Compound & Space group & System & Method & Remark & Result \\
\hline
single In adatom on bare CoSi2(111), ending in a Si-Co-Si trilayer & - & - & transition-state theory on RPBE with r2SCAN+rVV10's prefactor & the same calculation in r2SCAN+rVV10 missed its lab check on barriers; the saddle is unconfirmed & site-to-site jump frequency per path along the easiest direction at 25 °C 4.8e+06 s⁻¹; site-to-site jump frequency per path along the easiest direction at 100 °C 7e+07 s⁻¹; site-to-site jump frequency per path along the easiest direction at 250 °C 1.5e+09 s⁻¹; site-to-site jump frequency per path along the easiest direction at 400 °C 7.8e+09 s⁻¹ \\
cleavage of adsorbed OH into coadsorbed H and O on an Ir(211) surface with a preexisting O coverage of 9.1 nm⁻² & - & supercell area of 1.09 nm² & rev-vdW-DF2 & this method missed its lab check on clean surfaces' barriers; the layer has a lower arrangement that the search missed; the layer rearranges into a higher form than its reference, and a lower one may exist; the search may have missed a lower arrangement of the layer & ΔETS relative to the clean surface (gas-phase reference for both) 1.18 eV \\
adsorbed nitrogen atoms on the Al/Cu-terminated η2-CuAl(001) surface, indexed with b < c < a & - & supercell area of 1.23 nm² & RPBE//rev-vdW-DF2 & not checked against measurements; the surface itself rearranges; lies above a mixture of thinner and denser layers in rev-vdW-DF2 & mean formation energy per adsorbate at 2.4 per nm², against N₂(g) -0.17 eV; mean formation energy per adsorbate at 4.1 per nm², against N₂(g) -0.22 eV; mean formation energy per adsorbate at 6.5 per nm², against N₂(g) -0.31 eV \\
beta-Ga₂O₃ & - & fluorine at the oxygen position adjacent to a gallium vacancy, with the Ga site 4-coordinated by O (⟨d⟩ = 1.84 Å) and the O site 3-coordinated by Ga (⟨d⟩ = 1.91 Å), net spin moment 1 μ_B at q = -1, 0 μ_B at q = -2, q = -2 metastable & DD-r2SCAN & the host also self-traps holes; such barriers missed their lab check, and real ones can be far lower & Marcus hole-capture barrier, q = -2 0.54 eV \\
amorphous In-Ga-Zn-O (In:Ga:Zn = 1:4:1) & - & O atom (bonded to 3 In and 1 Ga at 1.83 to 2.48 Å), defect-free, melt-quenched sample 4 & r²SCAN & such values missed their lab check; a learned potential made the glass & electric quadrupole coupling constant C_Q of the O-17 nucleus -2.57 MHz; quadrupole asymmetry parameter η 0.17 \\
ZrO₂(001) (monoclinic, clean surface) & - & ordered monolayer of the carboxylic acid C7H6O2 (R-COOH → RCOO* + H*, R = phenyl, H* on a surface anion) & optB88-vdW on rev-vdW-DF2 geometries & this kind of calculation missed its lab check; at one density or more, includes a rearrangement of the surface & packing density with the lower energy per molecule (2.48 vs. 3.73) 2.48 molecules/nm² \\
HCOO adsorbed on Ru(0001) precovered with 1.3 cod per nm² & - & 1.59 nm² cell, cod: 1,5-cyclooctadiene & RPBE//rev-vdW-DF2 & the same calculation in rev-vdW-DF2 missed its lab check on clean surfaces; the clean surface's cell may differ in width & adsorption energy difference from the bare surface (positive if weaker) 0.00 eV \\
β-ZrF₄(100) bearing one additional ZrF₄ unit & - & reaction ZrI3* + F* → ZrFI3(g) at the added Zr atom (originally bonded to 6 F), 1.54 nm² supercell & ωB97M-V//r2SCAN+rVV10 & not checked against measurements & E_des(etch product) 1.83 eV \\
N on O's site near the interface of Al2O3 on Al0.25Ga0.75N(0001) & - & 4.5 Å into the amorphous Al2O3 from interface 2, the N face, (000-1), of Al0.25Ga0.75N against Al2O3, at a site bonded to 3 Al, Fermi level at the VBM of Al0.25Ga0.75N, against N2 molecules and O2 molecules & r²SCAN & one site in one model; not checked against measurements & formation energy of the +1 charge state 4.48 eV; formation energy of the 0 charge state 5.05 eV; formation energy of the -1 charge state 6.41 eV \\
Mo/o-Hf₀.₅Zr₀.₅O₂/Mo stack in short circuit ((001)-oriented Pca2_1 film, (110)-oriented metal) & - & 8 cation planes thick, ordered alloy, bcc Mo strained to fit the film, abrupt single-domain model, polarization counted from cubic fluorite, with Ru in place of the metal of the electrode's first plane at its top interface, polarized toward the top interface, planes counted from the interface that the polarization points away from & r2SCAN+rVV10 & not checked against measurements; an electrode reconstructed & local cation–anion polar displacement normal to the interface at cation plane 2 0.31 Å; local cation–anion polar displacement normal to the interface at cation plane 3 0.32 Å; local cation–anion polar displacement normal to the interface at cation plane 4 0.33 Å; local cation–anion polar displacement normal to the interface at cation plane 5 0.33 Å; local cation–anion polar displacement normal to the interface at cation plane 6 0.34 Å; local cation–anion polar displacement normal to the interface at cation plane 7 0.35 Å \\
α-cristobalite SiO2(101) with 4.9 single silanols per nm² & - & reaction O-Zr(NEtMe)3* + H → O-Zr(NEtMe)2(NMeCHMe)* + H2 (hydrogen abstraction by a radical; following O-H* + Zr(NEtMe)4 → O-Zr(NEtMe)3* + HNEtMe; the grafted Zr is bonded to one O and one OH of the surface), 1.63 nm² cell & r2SCAN+rVV10 & - & E_HOMO (slab, vs. vacuum, before reaction) -4.76 eV; lowest unoccupied energy level of the starting slab with respect to vacuum -1.18 eV; post-reaction HOMO level of the slab relative to E_vac (any gaseous by-product removed) -3.12 eV; vacuum-aligned lowest empty level of the slab after reaction and purge of any gaseous product -1.59 eV \\
wurtzite GaN & P63mc & Fe on Ga's site next to interstitial Be, charge 0, Cs symmetry, local vibrational mode: the 3rd highest of 4 found about its light atoms, in a phonon gap & RPBE at r2SCAN's lattice & its lab check passed, but had no case like this & vibrational frequency in the harmonic approximation 405 cm^-1 \\
reaction Hf(HN(CH3)2)(N(CH3)2)(NH2)* → Hf(N(CH3)2)(NH2)* + HN(CH3)2* on Hf/N-terminated HfN(100) & - & - & r2SCAN+rVV10//rev-vdW-DF2 & this method puts whole depositions too far uphill & ΔE_rxn (species adsorbed separately) -0.12 eV \\
amorphous GaZnO_x (Ga/Zn = 2/1) & - & O atom (bonded to 2 Ga and 1 Zn; 3.93 Å from the defect) at interstitial H (charge -1; as H on metal; nearest metals Zn at 1.6 Å, Ga at 1.8 Å, Ga at 2.9 Å, Zn at 3.1 Å and Zn at 3.2 Å) & LAK on r2SCAN geometries & such values missed their lab check; a learned potential made the glass; usually not the lowest form at this charge & electric quadrupole coupling constant C_Q of the O-17 nucleus 5.27 MHz \\
wurtzite ZnO & - & aluminum at the zinc position adjacent to magnesium at the zinc position, charge +1, Cs symmetry, local vibrational mode: the 5th highest of 9, in a phonon gap & r²SCAN & its lab check passed, but had no case like this & vibrational frequency in the harmonic approximation 335 cm^-1; harmonic vibrational wavenumber after ²⁴Mg → ²⁶Mg substitution of the defect Mg atom 332 cm^-1; harmonic LVM frequency with one ¹⁶O located 1.79 Å from the defect Al replaced by ¹⁸O 331 cm^-1 \\
Mo3Si & Pm-3n & dissolved Pt, rich limits set by the pure elements or spontaneous vacancies, ignoring other compounds & PBEsol on r2SCAN geometries & the same calculation in r2SCAN missed its lab check; this route is in doubt & Mo-rich equilibrium activation enthalpy of diffusion via V_Mo, with its most stable site as the zero of energy 5.90 eV; equilibrium activation energy for diffusion by the Mo vacancy mechanism, relative to its most stable site (Si-rich limit) 3.61 eV \\
a single W adatom on Cu(100) with Au in a quarter of its top layer & - & - & RPBE & not checked against measurements; a lower site may have been missed; the adatom is metastable, as it's lower once it enters or rearranges the surface; it may sink or react before it hops; the adatom is partly embedded, or the surface buckles under it; functionals disagree on its spin; the added element's arrangement is assumed & activation energy for adatom hopping along the easiest direction 0.521 eV; activation energy for adatom exchange with a surface atom 0.131 eV \\
TiSi2 & Cmcm & Ni migration by the vacancy mechanism, on Si's site, paired with a vacancy of Si, axes a < c < b, rich limits set by the pure elements or spontaneous vacancies, ignoring other compounds & optB86b-vdW on r2SCAN geometries & the same calculation in r2SCAN missed its lab check; diffusion in real samples may be far faster & Ea for diffusion, equilibrium cv, Ti-rich 1.49 eV; Ea for diffusion, equilibrium cv, Si-rich 2.34 eV \\
zinc-blende InAs & F-43m & F on As's site, charge +2, F relaxed off the site & HSE06 (partly with r2SCAN force constants) + T-matrix & not checked against measurements; the defect's scattering is probably a little low; a charged defect's resonance can depend on the cell's size & lowest frequency of resonant phonon scattering, identified from phase shifts, sharp or broad 2.4 THz \\
bixbyite Y₂O₃ & - & diffusion of yttrium-site magnesium via yttrium vacancies, path: the lowest for long-range travel, charge -4 & r²SCAN & the pair may not be bound; a rival form or path lies close; not checked against measurements & migration barrier at a hydrostatic volumetric strain of -1.5% 2.318 eV; migration barrier at a hydrostatic volumetric strain of +1.5% 2.437 eV; lowest migration barrier over all orientations under -2% biaxial strain in the (001) plane 1.975 eV; lowest migration barrier over all orientations under +2% biaxial strain in the (001) plane 2.222 eV; diffusion barrier for the most favourable orientation under uniaxial [110] loading, strain -1% 2.331 eV; diffusion barrier for the most favourable orientation under uniaxial [110] loading, strain +1% 2.380 eV \\
an extra Co atom in amorphous SiO2 of ordinary density, built by bond switching & - & charge 0, mean over cells' lowest sites & PBEsol on r2SCAN geometries & not checked against measurements; the glass is a bond-switching model & solution energy with respect to elemental bulk Co 3.74 eV; solution energy with a gas-phase Co atom as reference -2.08 eV \\
the reaction SiH4* → SiH3* + H* on Si-terminated TaSi2(10-12) precovered with 7.9 CH3O per nm² & - & 1.53 nm² cell & harmonic transition-state theory on optB88-vdW//rev-vdW-DF2 & the same calculation in rev-vdW-DF2 missed its lab check on clean surfaces' barriers; the surface itself rearranges; the layer rearranges into a lower form than its reference; an adsorbed state may be short-lived; it may split as it lands; the layer has a lower arrangement that the search missed; counts from the reactant's rearranged layer; the top may be too high, as its layer is in a higher form than the reactant's; the search may have missed a lower arrangement of the layer; may include a further rebuilding of the surface & decadic logarithm of the forward rate coefficient in s⁻¹ at 200 °C 5.1; decadic logarithm of the forward rate coefficient in s⁻¹ at 300 °C 6.0; decadic logarithm of the forward rate coefficient in s⁻¹ at 400 °C 6.6 \\
amorphous In-Ga-Zn-O (In:Ga:Zn = 5:1:6) & - & Zn atom (neighbours O at 1.90, 1.95, 1.99 and 2.09 Å; nearest metal Zn at 2.89 Å; 2.65 Å from the defect) at interstitial H (charge +1; as a hydroxyl; nearest metals Zn at 2.5 Å, Zn at 2.5 Å, Zn at 2.5 Å, Zn at 2.6 Å and Zn at 2.8 Å) & r²SCAN & not checked against measurements; a learned potential made the glass; includes a lasting rearrangement of the glass; without the cell's charged background, about 0.2 eV higher per unit of positive charge; with the core hole its sign may differ & Zn 1s binding energy shift without final-state effects, relative to the Zn average in the defect-free film 0.15 eV; Zn 1s BE shift (initial state only, same atom, defective minus pristine) 0.32 eV \\
gaseous Ru(CO)3(PMe3) & - & name: tricarbonyl(trimethylphosphine)ruthenium & G0W0@ωB97X-D3(BJ)//ωB97X-D3(BJ) & not checked against measurements & binding energy of the occupied level numbered 13 from the HOMO, degenerate sets counted once 16.0 eV; binding energy of the occupied level numbered 14 from the HOMO, degenerate sets counted once 17.9 eV; binding energy of the occupied level numbered 15 from the HOMO, degenerate sets counted once 18.4 eV; binding energy of the occupied level numbered 16 from the HOMO, degenerate sets counted once 18.6 eV; binding energy of the occupied level numbered 17 from the HOMO, degenerate sets counted once 23.1 eV; binding energy of the occupied level numbered 18 from the HOMO, degenerate sets counted once 25.0 eV \\
CrO₂Cl₂ + HI → CrO₂ClI + HCl (gas-phase protonolysis) & - & - & transition-state theory with Eckart tunneling on r2SCAN-D4//ωB97X-D3(BJ) & the same calculation in ωB97M-V missed its lab check on rates & decadic logarithm of the reaction rate constant in cm³ per molecule per second at 100 °C in the high-pressure limit -22.4; decadic logarithm of the reaction rate constant in cm³ per molecule per second at 200 °C in the high-pressure limit -20.5; decadic logarithm of the reaction rate constant in cm³ per molecule per second at 300 °C in the high-pressure limit -19.1; decadic logarithm of the reaction rate constant in cm³ per molecule per second at 400 °C in the high-pressure limit -18.2 \\
diamond (C) & - & substitutional selenium impurity, charge +1, spin 1/2, about Cs symmetry, nucleus: C with 4 C at 1.54 to 1.57 Å, 2.93 Å from the atom with the most spin & HSE & - & smallest-magnitude principal component of the carbon-13 HFC tensor 33.7 MHz; intermediate-magnitude principal value of the ¹³C hyperfine tensor 34.3 MHz; A(¹³C) principal value (largest in magnitude) 36.9 MHz; core-polarization contribution to the ¹³C isotropic hyperfine coupling constant 0.07 MHz \\
amorphous InZnO_x (In/Zn = 2/1) & - & O atom (of a hydroxyl; neighbours In at 2.19 Å (which has 6 O), In at 2.22 Å (6 O), In at 2.25 Å (6 O); H at 1.012 Å; 1.01 Å from the defect) at interstitial H (charge +1; as a hydroxyl; nearest metals In at 2.6 Å, In at 2.7 Å, In at 2.8 Å, In at 2.9 Å and In at 3.0 Å) & r2SCAN with half a core hole & such values missed their lab check; a learned potential made the glass & O K-edge onset energy relative to that of the same atom in the defect-free cell 1.75 eV; defect-induced shift of the same atom's O K-edge absorption centroid 1.83 eV \\
hydroxylated monoclinic HfO₂(1̄11) slab carrying 2.3 terminal OH groups, 2.3 bridging OH groups and 2.3 H₂O molecules per square nanometer of surface & - & C atom (in C5H7O2; bonded to 3 H and C; C-C 1.50 Å) of reacted acetylacetone (enol) (split into C5H7O2 (on Hf) and H (on O)), surface concentration Γ = 0.76 nm⁻² & PBEsol ΔSCF on r2SCAN+rVV10 geometries & its lab check passed, but had no case like this; other products may be lower & EB(C 1s) (adsorbate-free surface E_vac = 0, calibrated to one experimental line) 290.31 eV \\
MgZn3Se4 & P-43m & Sn on Se's site, an ordered alloy & DD-RSH-CAM & a charge may not be stable & (3+/2+) charge transition level above the VBM 1.25 eV; (3+/2+) charge transition level below the CBM 2.12 eV; (2+/+) charge transition level above the VBM 1.29 eV; (2+/+) charge transition level below the CBM 2.09 eV; (-/2-) charge transition level above the VBM 3.24 eV; (-/2-) charge transition level below the CBM 0.14 eV \\
a 2-atom In cluster on bare RuAl(110) & - & lowest form found, unreacted with the surface & r2SCAN+rVV10 & this method missed its lab check; the program warned about an electronic state; the slab's magnetism may be an artefact & island binding energy per atom with respect to well-separated adatoms (> 0 if bound) 0.03 eV; energy to remove one atom from the cluster as an isolated adatom 0.06 eV; binding energy per atom relative to free atoms (positive = bound) 3.55 eV \\
zincblende GaSb & F4̄3m, #216 & silver at the gallium position & DD-RSH-CAM & - & nearest-neighbour Ag–Sb distance, charge state 0 2.63 Å; off-center distance of the Ag dopant, charge state 0 0.07 Å \\
BN & F-43m & Mg on B's site next to Si on B's site, charge +1, spin 1/2, about Cs symmetry, nucleus: Si with 4 N at 1.65 to 1.69 Å, part of the defect, 4.29 Å from the atom with the most spin & PBEsol on HSE06 geometries & the isotropic part lacks core polarization & isotropic part of the ²⁹Si hyperfine tensor 0.93 MHz; ²⁹Si dipolar hyperfine coupling T (A∥ = a_iso + 2T) -0.38 MHz \\